CdHfSb2 [R3m], at 1 GPa; DFT (PBE); theoretical smallest direct gap: 1.204 eV
Na₂HgO₂ [I4/mmm, no. 139], strained +1.2% in shear between [100] and [001]; HSE06@PBE; theoretical smallest direct gap: 3.278 eV
PbTiO2S [P4/mmm]; HSE06 hybrid DFT; theoretical smallest direct gap: 0.779 eV
Cd2HgF6 [P-3m1]; HSE06@PBE; theoretical smallest direct gap: 3.915 eV